| Compound | Space group | Case | Method | Remark | Result |
|---|---|---|---|---|---|
| gas-phase reaction [LuEt3]2 → 2 LuEt3 | - | - | r²SCAN-D4//PBE0-D3(BJ) | not checked against measurements | Δ$_{diss}$H(298 K) 211.5 kJ/mol |
| the reaction CH2CH* → CH2C* + H* on Si-terminated tetragonal MoSi2(112) | - | - | rev-vdW-DF2 | the surface itself rearranges | C-H separation at the saddle point for the dissociating bond 1.69 Å; transition-state imaginary-mode wavenumber with immobile slab atoms, sign dropped 863 cm⁻¹; transition-state net Bader charge of the adsorbate -1.82 e; zero-point energy correction to the forward activation energy -0.15 eV |
| zinc-blende SiGe | F-43m | germanium vacancy, an ordered alloy, charge -3, spin 1/2, about C2v symmetry, nucleus: Ge with 4 Si at 2.41 to 2.56 Å, 2.56 Å from the atom with the most spin, mean of 2 alike | DD-PBE0 on HSE06 geometries | a lower, rearranged state exists; the state is in doubt | Voronoi spin population of the atom 0.072 electrons |
| H-terminated Si(100)-(2×1), one H per dimer atom | - | etch step (*Ge)2(*GeH)SiH + HCl(g) → (*Ge)2SiHCl + *GeH2 (HCl breaking the Si-Ge dimer bond; Ge in place of three of the site's Si neighbours), 1.18 nm² cell | r²SCAN+rVV10 | - | ZPE correction to the activation energy from the adsorbed state -0.04 eV; zero-point contribution to the energy of the transition state above the separated reactants -0.03 eV; zero-point energy correction to the pre-reaction adsorption energy 0.01 eV; zero-point vibrational energy correction to the reaction energy, separated reactants to product 0.06 eV |
| a free-standing (001) film of 6 cation layers cut from polar orthorhombic (Pca21) HfO2 | - | polar axis c, with 2 HF taken up on each face per 26 Å² cell, faces named by its polarization as cut | r²SCAN on r²SCAN+rVV10 geometries | not checked against measurements; the film left that phase as it relaxed, and what it became depends on the search | surface excess energy per unit area relative to the parent crystal and gaseous HF at 0 K, averaged over both sides -1.127 J m-2; formation energy relative to monoclinic P21/c bulk and gas-phase HF at 0 K -245.4 meV per cation |
| otherwise H-covered 4H-SiC(11-20) | - | band of the Si-H stretch of SiH3 bonded to C (mixed with the Si-H stretch of SiH bonded to three C; the lower in wavenumber of 2 such; 2 modes per cell) at the reacting site after the step SiH4(g) → SiH3* + H* (at two bonded surface atoms (bare Si and bare C)), 1.1 nm² cell | r²SCAN+rVV10 | the product may have lower forms | mean bond distance of the stretching bonds 1.489 Å; Cartesian force constant of the bonded pair projected onto the bond axis 15.9 eV/Å²; fraction of the band's vibrational character from the assigned motion 73 % |
| Cl on O's site in amorphous In-Ga-Zn oxide (In:Ga:Zn = 2:1:2) | - | at an O site originally bonded to Ga at 1.82 Å, In at 2.17 Å, In at 2.27 Å, In at 2.31 Å | DFT (r2SCAN) | a learned potential made the glass; not checked against measurements; one site in one model; in a larger cell the conduction band may take its electrons | (+/−) transition level below the conduction band -1.21 eV |
| amorphous Si$_3$N$_4$, surface groups: 4.3 NH$_2$/nm² + 4.3 NH/nm² | - | reaction N-H* + MoO2Cl2 → N-MoO2Cl* + HCl at a full inhibitor layer of butylamine (bound by BuNH2 → C4H11N*; 1.7 per nm²), 1.16 nm² cell, gas at 10 Pa | transition-state theory on optB88-vdW//r²SCAN+rVV10 | not checked against measurements; an unconfirmed saddle; its edge-sharing tetrahedra may be unusually reactive; one patch of a glass that a learned potential made; the separated products may be too high; the slab has a lower form; with estimated vibrations | log10(net TOF / s⁻¹) at 250 °C, without competing reactions 1.1; log10(net TOF / s⁻¹) at 400 °C, without competing reactions 3.8; log10(net TOF / s⁻¹) at 550 °C, without competing reactions 3.8 |
| Cu (111), bare | - | reaction Ru(tmm)(CO)3 → Ru(tmm)(CO)2* + CO* (Ru(tmm)(CO)3 = tricarbonyl(trimethylenemethane)ruthenium) at a full inhibitor layer of iodoethane (bound by EtI → C2H5* + I*; 2.7 per nm²), 1.48 nm² cell | rev-vdW-DF2//r²SCAN+rVV10 | not checked against measurements | E(adsorbed products) − E(separated reactants) 0.28 eV |
| the aqueous cleavage of the Si-Si bond of Si(OH)F2-SiH3 (a cluster model of silicon) by HF | - | 3 further explicit waters, etchant at 1 mol/L, associative path | ωB97M-V/C-PCM//B3LYP-D4 | this method missed its lab check | effective activation Gibbs energy at 25 °C (maximum rise above the lowest preceding minimum, reactants included) 111.0 kJ/mol; log10 of the per-bond transition state theory rate in s⁻¹ at 25 °C in 1 M etchant -6.6 |
| a shorted capacitor of polar (Pca21) Hf0.5Zr0.5O2 (001) between Mo(110) electrodes | - | 8 cation planes thick, ordered alloy, bcc Mo strained to fit the film, abrupt single-domain model, polarization counted from cubic fluorite, with Nb in place of all the outermost cations and 1/2 O added for each outermost cation at its top interface, polarized away from the top interface | TASK on r²SCAN+rVV10 geometries | not checked against measurements | top-interface CBO shift from the stoichiometric-interface value 0.51 eV |
| dissociation of adsorbed CH$_3$C(CH$_3$)O into adsorbed CH$_3$CCH$_3$ and adsorbed O on the Si-terminated (021) surface of C49-TiSi$_2$ (indexed with a < c < b) | - | - | rev-vdW-DF2 | this method missed its lab check | E$_{TS}$ − E(gas-phase reactant) -0.98 eV |
| amorphous InGaZnO4 (cooled at 3 K/ps) | - | O atom (bonded to 1 Ga and 2 Zn; to 1 In, 1 Ga and 2 Zn without the defect; 3.22 Å from the defect) at interstitial H (charge -1; as a hydroxyl; nearest metals Ga at 2.3 Å, Zn at 2.5 Å, Zn at 2.6 Å, In at 3.0 Å and Zn at 3.1 Å) | LAK on r²SCAN geometries | such values missed their lab check; a learned potential made the glass; it may ionize in a larger cell; metals trap two of the electrons, and in HSE06 such forms are almost never as stable as charge +1 | ¹⁷O quadrupolar coupling constant C_Q 3.95 MHz |
| Cu at the (10-11)[1-210] symmetric tilt grain boundary in hcp Ru | - | one solute atom per 0.66 nm² | RPBE | the same calculation in r2SCAN missed its lab check | E$_{seg}$ at the most favorable segregation site, relative to a substitutional site in bulk Ru (negative if bound) -0.47 eV |
| anatase TiO2 | - | (112) film at +0.5% biaxial strain, space group C2/c | r²SCAN+rVV10 | not checked against measurements | mean titanium–ligand distance 1.947 Å; minimum bond length around Ti 1.930 Å; effective number of nearest neighbors around Ti 6; maximum displacement of titanium atoms from their ideal sites 0.01 Å; maximum displacement of oxygen atoms from their ideal sites 0.01 Å |
| free-standing (112) slab of tetragonal (P42/nmc) Hf$_{0.5}$Zr$_{0.5}$O$_2$ with 12 cation layers | - | indexed on a 3.6 × 3.6 × 5.2 Å cell, Hf and Zr in alternate planes, bare | r²SCAN+rVV10 | not checked against measurements; it may have no barrier to the lower form; only metastable | surface stress σ$_s$ parallel to the 5.06 Å side of the cell (+ tensile, − compressive) -2.93 N/m; surface stress perpendicular to the 5.06 Å cell edge (tensile positive) 4.79 N/m; magnitude of the surface shear stress along the 5.06 Å cell edge 0.04 N/m |
| C monomer on bare AlN(10-10) | - | - | r²SCAN+rVV10 | not checked against measurements | adsorption energy relative to the free atom (negative = bound) -4.431 eV |
| In-Ga-Zn oxide (amorphous, 3:1:2 metal atomic ratio) | - | O atom (neighbours Ga at 1.85 Å (which has 3 O), Ga at 1.93 Å (4 O), Zn at 2.02 Å (4 O), Zn at 2.49 Å (5 O); 2.69 Å from the defect) at an O vacancy holding one H (charge +1; as H on metal; the missing O was bonded to 1 In, 1 Ga and 2 Zn; nearest metals Ga at 1.7 Å, In at 2.2 Å, Zn at 2.9 Å, Zn at 3.0 Å and Zn at 3.0 Å) | HSE06 on r²SCAN geometries | such values missed their lab check; a learned potential made the glass; includes a lasting rearrangement of the glass | ¹⁷O quadrupolar coupling constant C_Q 4.61 MHz; EFG asymmetry parameter η 0.22 |
| H-covered Ge(111) | - | band of the bend of GeH bonded to three Ge (2 modes per cell) at the reacting site before the step AsH3(g) + H* → AsH2* + H2(g) (at a surface Ge atom), 1.2 nm² cell | r²SCAN+rVV10 | not checked against measurements; this method's intensities are noisy on Si and Ge, and weak ones by twofold or more | absolute IR intensity A per cell (E-field perpendicular to the surface) 0.3 km/mol |
| gas-phase reaction B(NEtMe)3 → B(NHMe)(NEtMe)2 + C2H4 | - | - | CCSD(T)//PBE0-D3(BJ) | not checked against measurements | reaction enthalpy ΔH$_r$ at T = 298 K 73.5 kJ/mol |
| the reaction MoI4(g) + 1/2 Si2H6(g) → Mo(s) + SiI4(g) + 3/2 H2(g) | - | - | r²SCAN+rVV10//rev-vdW-DF2 | this method missed its lab check, putting depositions too far uphill | ΔE$_{el}$ for the reaction -1.47 eV; free energy of reaction, ΔG$_r$, at 200 °C and a partial pressure of 1 bar for each gas -1.82 eV; free energy of reaction, ΔG$_r$, at 300 °C and a partial pressure of 1 bar for each gas -1.89 eV; free energy of reaction, ΔG$_r$, at 400 °C and a partial pressure of 1 bar for each gas -1.95 eV |
| amorphous SiO$_2$ network | - | one triplet O2 molecule, at one cell's bottleneck, in a ring of 8 Si and 8 O atoms, centred 2.06 Å from the nearest atom of the undisturbed glass, closest contact O to O 2.56 Å | r²SCAN on r²SCAN+rVV10 geometries | not checked against measurements; a learned potential made the glass; the search can miss sites where the gas takes an electron or reacts | activation energy for permeation, from the gas phase to the top of the easiest path through the glass 0.84 eV; migration barrier from the lowest-energy site to the highest saddle point on the most favorable path through the glass 0.97 eV |
| surface monovacancy on (310)-oriented bcc W | - | ideal cut | DFT (r2SCAN) | not checked against measurements | Vineyard hopping prefactor ν across [001] 59 THz; abs(ν‡), imaginary mode at the transition state, across [001] 1.6 THz |
| gas-phase insertion WH2Cp2 + SiH2 → WH(SiH3)Cp2 | - | - | transition-state theory with Eckart tunneling on r²SCAN-D4//ωB97X-D3(BJ) | the same calculation in ωB97M-V missed its lab check on rates; in ωB97M-V at 300 °C it's limited by collisions, so only an upper bound; overstated, as the saddle lies below the reactants; may be far slower at low pressure | log₁₀ of the second-order rate constant (cm³ molecule⁻¹ s⁻¹) in the infinite-pressure limit at 100 °C -9.4; log₁₀ of the second-order rate constant (cm³ molecule⁻¹ s⁻¹) in the infinite-pressure limit at 200 °C -9.3; log₁₀ of the second-order rate constant (cm³ molecule⁻¹ s⁻¹) in the infinite-pressure limit at 300 °C -9.3; log₁₀ of the second-order rate constant (cm³ molecule⁻¹ s⁻¹) in the infinite-pressure limit at 400 °C -9.2 |
| gaseous Cr(acac) | - | name: (acetylacetonato)chromium | ωB97X-D3(BJ) | - | ZPVE 3.063 eV |
| CH* -> C* + H* on Al-terminated RuAl(100) | - | - | harmonic transition-state theory on rev-vdW-DF2 | this method missed its lab check on barriers; the barrier may be too low, as DFT didn't follow the whole path | log10(k$_f$/s⁻¹) at 200 °C -1.7; log10(k$_f$/s⁻¹) at 300 °C 0.8; log10(k$_f$/s⁻¹) at 400 °C 2.6; log10 of the reverse rate coefficient in s⁻¹ per surface site at 300 °C, for unit coverages of the reacting species 5.2 |
| shorted metal-ferroelectric-metal structure of Pca2_1 Hf$_{0.5}$Zr$_{0.5}$O$_2$(001) with W(110) as top and bottom electrodes | - | 8 cation planes thick, ordered alloy, bcc W strained to fit the film, abrupt single-domain model, polarization counted from cubic fluorite, with 1 O removed for each outermost cation at its top interface, polarized toward the top interface | LDA on r²SCAN+rVV10 geometries | the same calculation in HSE06 missed its lab check | electron injection barrier at the electrode from which the polarization points away 1.10 eV; φ$_{Bn}$ at the interface where P points from the film into the electrode 0.35 eV; p-type Schottky barrier with polarisation pointing away from the interface 2.86 eV; hole barrier height for polarization directed toward the interface 3.61 eV |
| Ca/Ta co-doped rocksalt GaN with 8.33% Ca and 4.17% Ta on the cation sites | - | stress-free, one quasi-random Ga42Ca4Ta2N48 cell | r²SCAN+rVV10 | - | effective coordination number around N 5.6; mean N bond length 2.120 Å |
| In-Ga-Zn oxide (amorphous, 1:3:2 metal atomic ratio) | - | O atom (bonded to 1 In and 2 Ga; 3.36 Å from the defect) at an O vacancy holding one H (charge +1; as H on metal; the missing O was bonded to 2 Ga and 1 Zn; nearest metals Ga at 1.9 Å, Zn at 1.9 Å, Ga at 2.4 Å, Ga at 3.7 Å and Zn at 3.9 Å) | HSE06 on r²SCAN geometries | such values missed their lab check; a learned potential made the glass | ¹⁷O quadrupolar coupling constant C_Q -4.63 MHz |
| tetragonal (P42/nmc) HfO2 with Y on 12.5% of the cation sites and Ta on 12.5% of the cation sites | - | stress-free, one quasi-random Hf24Y4Ta4O64 cell | r²SCAN+rVV10 | the tetragonal cell is distorted, and is tetragonal only on average | theoretical density 9.908 g/cm3; effective polar phonon wavenumber 207 cm⁻¹ |
| gaseous Hf(OH)3 | - | name: trihydroxohafnium | r²SCAN-D4//ωB97X-D3(BJ) | not checked against measurements | vertical ionization energy 6.76 eV; ionization energy (adiabatic) 6.46 eV; vertical electron affinity (VEA) 0.14 eV; electron affinity E(optimized neutral) − E(optimized anion) 0.34 eV; vertical photodetachment energy of the anion 0.97 eV |
| aqueous [Sb(HPO4)(OH)2(H2O)]⁻ | - | seesaw, singlet, ligand bound by 1 phosphoryl O, protonated at phosphoryl O; ligand, in any protonation state: phosphate | ωB97M-V/SMD//B3LYP-D4 with no outer waters | - | ε$_{HOMO}$ -9.867 eV; LUMO energy (may be a diffuse state) 0.856 eV; solvation energy from a continuum solvent model -417.2 kJ/mol; dipole moment about the center of mass 24.47 D |